DFT results

r2SCAN on PBEsol geometries gives O atoms randomly occupying interstitial sites in Al3Ru2 (I4/mmm, no. 139) (N_defects/N_sites = 12.0/100) (remark: a cell changed shape, which a film might not allow) a density of states at the Fermi level of 0.26 states/(eV atom).
LDA on PBEsol geometries gives F randomly substituted for Ru in AlRu (Pm-3m, cubic) (6% of Ru sites, equivalent to 2.8 per 100 total lattice sites) (remark: many defects may have changed form on relaxing) a density of states at the Fermi level of 0.77 states/(eV atom).
r2SCAN on PBEsol geometries predicts that site-exchange disorder in IrAl3 (P63/mmc, no. 194) (S_LRO = 0.00, versus 1 for the ordered crystal and 0 for random site occupancy) (remark: the perfect host distorts too; the lattice partly rebuilt itself on relaxing; a cell changed shape, which a film might not allow; not fully relaxed) has a density of states at the Fermi level of 0.27 states/(eV atom) and an energy above the perfect crystal of 0.252 eV/atom.
PBEsol on rescaled r2SCAN geometries gives a suspended (10-10)-oriented film, 1.27 nm in thickness, of tantalum(III) nitride (P-6m2, no. 187) (10 atomic planes, top and bottom surfaces differ, upper one terminated by Ta) (remark: a slightly lower magnetic state may exist) a density of states at the Fermi level of 0.351 states/(eV atom).
r2SCAN on PBEsol geometries predicts that randomly distributed H_N substitutional defects in zirconium(III) nitride (Fm-3m, no. 225) (5.8 defects per 100 lattice sites, i.e. 12% of the N sublattice) has a density of states at the Fermi level of 0.32 states/(eV atom).
r²SCAN predicts that a free-standing 0.99 nm thick (110) film of CuAl2 (I4/mcm) (9 atomic layers, both faces Al-terminated and cut 1.35 Å above the next Al layer, with 4.9 H atoms/nm² adsorbed in an ordered layer on the top face) has a density of states at the Fermi level (per atom of the conductor) of 0.366 states/(eV atom).
r2SCAN on PBEsol geometries predicts that a-NbSi2 (quenched from the melt) (remark: a learned potential made the glass) has a density of states at the Fermi level of 0.42 states/(eV atom) and an energy above the P6222 crystal of 0.380 eV/atom.
PBEsol on rescaled r2SCAN geometries predicts that a suspended (010)-oriented film, 0.67 nm in thickness, of nickel monosilicide (Pnma, no. 62) (4 atomic layers thick, top surface covered by an ordered fluorine overlayer at 3.5 atoms nm⁻²) has a density of states at the Fermi level (per atom of the conductor) of 0.370 states/(eV atom).
GGA-PBEsol predicts that amorphous Ru20Al80 (melt-quenched) (remark: a learned potential made the glass) has a density of states at the Fermi level of 0.32 states/(eV atom).
r2SCAN on PBEsol geometries gives site-exchange disorder in nickel monoaluminide (Pm-3m, no. 221) (S_LRO = 0.91, versus 1 for the ordered crystal and 0 for random site occupancy) a density of states at the Fermi level of 0.40 states/(eV atom) and an energy above the perfect crystal of 0.063 eV/atom.
PBEsol on rescaled r2SCAN geometries predicts that a suspended (111)-oriented film, 1.24 nm in thickness, of copper (Fm-3m, no. 225) (6 monolayers) has a density of states at the Fermi level of 0.311 states/(eV atom).
GGA-PBEsol gives Pd lattice sites left vacant at random in dipalladium silicide (P-62m, no. 189) (3.2 defects per 100 lattice sites, i.e. 5% of the Pd sublattice) a density of states at the Fermi level of 0.20 states/(eV atom).
PBEsol on rescaled r2SCAN geometries gives a suspended (001)-oriented film, 1.07 nm in thickness, of titanium disilicide (Fddd, no. 70) (a < b < c, 5 atomic layers thick) (remark: functionals differ widely on its moments) a density of states at the Fermi level of 0.448 states/(eV atom).
LDA on PBEsol geometries predicts that site-exchange disorder in iridium monosilicide (Pnma, no. 62) (S_LRO = 0.50, versus 1 for the ordered crystal and 0 for random site occupancy) (remark: the lattice partly rebuilt itself on relaxing; a cell changed shape, which a film might not allow; not fully relaxed) has a density of states at the Fermi level of 0.36 states/(eV atom) and an energy above the perfect crystal of 0.324 eV/atom.
RPBE on rescaled r2SCAN geometries gives a suspended (111)-oriented film, 4.01 nm in thickness, of scandium trialuminide (Pm-3m, no. 221) (17 monolayers) a density of states at the Fermi level of 0.357 states/(eV atom).
r2SCAN on PBEsol geometries predicts that a-Mo3Al (quenched from the melt) (remark: a learned potential made the glass) has a density of states at the Fermi level of 0.64 states/(eV atom) and an energy above the Pm-3n crystal of 0.414 eV/atom.
PBEsol + non-self-consistent spin-orbit coupling predicts that an isolated [111] wire in vacuum, 0.93 nm in diameter, of platinum (Fm-3m, no. 225) (periodic cell containing 31 atoms) has a density of states at the Fermi level of 1.95 states/(eV atom).
PBEsol + non-self-consistent spin-orbit coupling on rescaled r2SCAN geometries predicts that an isolated [110] wire in vacuum, 1.09 nm in diameter, of columbium (Im-3m, no. 229) (periodic cell containing 24 atoms) (remark: functionals differ widely on its moments) has a density of states at the Fermi level of 0.903 states/(eV atom).
r2SCAN on PBEsol geometries gives randomly distributed N_C substitutional defects in titanium(IV) carbide (Fm-3m, no. 225) (2.9 defects per 100 lattice sites, i.e. 6% of the C sublattice) a density of states at the Fermi level of 0.14 states/(eV atom).
r2SCAN on PBEsol geometries predicts that C atoms randomly occupying interstitial sites in iridium (Fm-3m, no. 225) (N_defects/N_sites = 2.9/100) has a density of states at the Fermi level of 0.86 states/(eV atom).
RPBE on rescaled r2SCAN geometries gives a suspended (110)-oriented film, 1.06 nm in thickness, of AlIr (Pm-3m, no. 221) (5 atomic layers thick, top surface covered by an ordered oxygen overlayer at 7.9 atoms nm⁻²) a density of states at the Fermi level (per atom of the conductor) of 0.295 states/(eV atom).
PBEsol on rescaled r2SCAN geometries gives an isolated [110] wire in vacuum, 1.28 nm in diameter, of aluminium (Fm-3m, no. 225) (periodic cell containing 23 atoms) a density of states at the Fermi level of 0.510 states/(eV atom).
r2SCAN on rescaled PBEsol geometries gives a suspended (11-20)-oriented film, 0.74 nm in thickness, of cobalt metal (P63/mmc, no. 194) (6 monolayers) a density of states at the Fermi level of 0.811 states/(eV atom).
LDA on PBEsol geometries predicts that randomly distributed P_Rh substitutional defects in elemental rhodium (Fm-3m, no. 225) (N_defects/N_sites = 5.8/100) has a density of states at the Fermi level of 1.2 states/(eV atom).
LDA on PBEsol geometries predicts that randomly placed Al vacancies in Al3Ta (I4/mmm) (D022 structure, 6.2 per 100 lattice sites, or 8% of the Al sites) has a density of states at the Fermi level of 0.44 states/(eV atom).
r2SCAN on PBEsol geometries predicts that a-Ru80P20 (quenched from the melt) (remark: a learned potential made the glass) has a density of states at the Fermi level of 0.83 states/(eV atom).
RPBE on rescaled r2SCAN geometries predicts that a suspended (110)-oriented film, 1.12 nm in thickness, of molybdenum (Im-3m, no. 229) (5 atomic layers thick, top surface covered by an ordered chlorine overlayer at 7.1 atoms nm⁻²) has a density of states at the Fermi level (per atom of the conductor) of 0.685 states/(eV atom).
RPBE on rescaled r2SCAN geometries gives a suspended (110)-oriented film, 0.34 nm in thickness, of AlPt (P213, no. 198) (6-layer slab, Al-terminated on both sides, surface layer 0.65 Å above the next Al/Pt layer before relaxation) a density of states at the Fermi level of 0.506 states/(eV atom).
r2SCAN on PBEsol geometries gives B atoms randomly occupying interstitial sites in wolfram (Im-3m, no. 229) (N_defects/N_sites = 3.0/100) a density of states at the Fermi level of 0.43 states/(eV atom).
LDA on PBEsol geometries predicts that Al lattice sites left vacant at random in LuAl2 (Fd-3m, no. 227) (5.9 defects per 100 lattice sites, i.e. 9% of the Al sublattice) has a density of states at the Fermi level of 0.68 states/(eV atom).
GGA-PBEsol predicts that N atoms randomly occupying interstitial sites in titanium (P63/mmc, no. 194) (N_defects/N_sites = 3.1/100) has a density of states at the Fermi level of 0.86 states/(eV atom).
LDA on PBEsol geometries gives Ca lattice sites left vacant at random in calcium disilicide (R-3m, no. 166) (6.1 defects per 100 lattice sites, i.e. 18% of the Ca sublattice) a density of states at the Fermi level of 0.22 states/(eV atom).